When an interstitial carbon atom (C_i) in aluminum nitride (charge +3, spin 1/2, about C3v symmetry, nucleus: Al with 4 N at 1.86 to 2.01 Å, 2.45 Å from the atom with the most spin, mean of 3 alike) is calculated with PBEsol on HSE06 geometries (remark: this charge is never the stable one; a lower, rearranged state exists), the e²qQ/h of ²⁷Al is 13.6 MHz and the spin density integrated over the atom's Voronoi cell is 0.021 electrons.
We ran scalar-relativistic MP2 on the Cd–La pair (neutral atoms, isolated) (for the lowest-energy unrestricted determinant found) (remark: unlike r2SCAN's) and found that its net unpaired electron count at an internuclear distance of 0.6 Å is 3, its net unpaired electron count at an internuclear distance of 1 Å is 3, its net unpaired electron count at an internuclear distance of 1.5 Å is 1, its net unpaired electron count at an internuclear distance of 1.6 Å is 1, its net unpaired electron count at an internuclear distance of 1.8 Å is 1 and its net unpaired electron count at an internuclear distance of 2 Å is 1.
When the gas-phase reaction SbCl → Sb + Cl is calculated with PBE0-D3(BJ), the R(Sb-Cl_LG) in the reactant, LG = leaving group is 2.338 Å, the total Wiberg-Mayer bond order to the leaving ligand is 1.02, the relaxed force constant of the cleaved bond, before cleavage is 224 N/m, the sum of Bader atomic charges over the leaving ligand in the reactant is -0.55 e and the electronic dissociation energy to frozen fragments is 314 kJ/mol.
We ran r2SCAN meta-GGA on a carbon–carbon defect pair (C_O–C_O) in HZO [Pc, monoclinic] (orthorhombic (polar), alternating (001) atomic layers of Hf and Zr, defect charge 0, site 1 bond lengths O–Hf 2.12–2.24 Å (×2) and O–Zr 2.15–2.26 Å (×2), site 2 bond lengths O–Hf 2.13–2.25 Å (×2) and O–Zr 2.13–2.26 Å (×2)) (remark: such values missed their lab check) and found that its initial-state chemical shift of the oxygen 1s binding energy for one atom 2.7 Å from the centre of the defect, referenced to the perfect lattice is -0.07 eV, its ΔEB(O 1s) relative to the perfect crystal (initial state, mean of 2 atoms 2.9 Å from the defect centre) is 0.08 eV, its initial-state O 1s core-level binding-energy shift relative to the perfect crystal (single atom 3.0 Å from the defect center, lower value of the 2 inequivalent sites at that distance) is -0.12 eV, its initial-state chemical shift of the oxygen 1s binding energy, referenced to the perfect lattice, for the atom with the higher value of 2 distinct kinds lying 3.0 Å from the centre of the defect is -0.05 eV, its average initial-state O 1s core-level shift (CLS, binding-energy scale) from pristine bulk for 2 atoms in the shell 3.1 Å from the defect center, lower in value of the shell's 2 environments is -0.06 eV and its initial-state chemical shift of the oxygen 1s binding energy, referenced to the perfect lattice, for the atom with the higher value of 2 distinct kinds lying 3.1 Å from the centre of the defect is 0.04 eV.
When the transition state of the gas-phase reaction Mo(N(CH3)2)4 + cyclo[CH2SiH2CH2SiH2] → Mo(CH2SiH2CH2SiH2N(CH3)2)(N(CH3)2)3 (singlet path; second reactant: a molecular model of a carbosilane ring of two Si; surface modeled: a low-k organosilicate) is calculated with ωB97X-D3(BJ) (remark: another of the model's groups binds in the highest saddle, which may lie too low), the Mo···N separation in the bond undergoing cleavage is 2.25 Å, the bond order (Mayer) of the Mo–N bond undergoing cleavage is 0.32, the Si···C separation in the bond undergoing cleavage is 2.07 Å, the bond order (Mayer) of the Si–C bond undergoing cleavage is 0.73, the Mo···C separation in the nascent bond is 2.57 Å and the Mo–C Mayer bond order (forming bond) is 0.27.
When the gas-phase reaction BCl2(NEt2) → BCl2(NHEt) + C2H4 is calculated with r2SCAN-D4//PBE0-D3(BJ) (remark: not checked against measurements), the enthalpy of activation at 298 K (one step) is 317.3 kJ/mol.
We ran r2SCAN+rVV10 on HfO2 in the polar orthorhombic Pca2_1 structure doped with Sn at 6.25% of cation sites and containing uncompensated O vacancies at 3.12% of O sites (at zero stress, one Hf30Sn2O62 SQS realization, spatially uniform switching, roles of polar and spacer layers exchanged) and found that its mean anion–cation relative displacement is 0.537 Å and its effective charge per anion over the polarisation reversal path is -1.96 e.
When the gas-phase dissociative ionization e⁻ + Sn(hmds)2 → Sn(hmds) + hmds⁺ (rearranged) + 2 e⁻ (hmds: bis(trimethylsilyl)amido) is calculated with PBE0-D3(BJ)//ωB97X-D3(BJ) (remark: not checked against measurements), the thermodynamic threshold energy at 0 K is 8.89 eV.